Simulation summary

r²SCAN+rVV10 run on fluorinated rutile GeO2(110) (5.6 terminal F/nm², 5.6 bridging F/nm²) after replacement of 5.6 O/nm² with 2 F each, periodic surface cell, 1.07 nm² in area (remark: a rebuilt layer, which a real surface needn't reach; sensitive to the slab's thickness) finished: mean Ge–O back-bond length before modification, for back bonds that stay intact, surface Ge bonded to 1 of the added F = 1.904 Å, final mean length of surviving Ge–O back bonds at surface Ge coordinated by 1 added F = 1.890 Å